Simulation summary

[HSE06] Ba5Sb2O2 (C2/m): average distance from Sb to its 8 nearest neighbors = 3.652 Å
[HSE06] BiSbV2O8 (Pnc2): average distance from Sb to its 8 nearest neighbors = 2.504 Å